Simulation summary

PBEsol gives GaN₄ScY₂ in Pmmm, No. 47 (cell parameters taken from Y₂ScInN₄) a minimum optical phonon frequency ω_min at the Γ point (imaginary modes negative) of -227.2 1/cm. PBEsol predicts that MgP₂Sn₂ in Cmc2₁, No. 36 (remark: without LO-TO splitting) has a highest optical phonon frequency at Γ of 360 1/cm. PBEsol predicts that GaSe₂Y₃ in Immm, No. 71 (biaxial ε_∥ = -1%, (001) plane) has a density of states N(E) averaged over approximately E_F ± 0.2 eV of 0.223 states/eV per atom, an E(ε) − E(0) of 2.151 meV/atom and a mean in-plane stress σ_∥ (positive = tensile) of -1.468 GPa. r²SCAN predicts that Ga₆HfSc in P4/mmm, No. 123 has a phonon-limited in-plane resistivity ρ_ab at 300 K of 13.11 uOhm cm, a c-axis electron-phonon resistivity at 300 K of 12.27 uOhm cm, a λ_ep of 0.402 and an electronic mean free path at T = 300 K of 10.82 nm.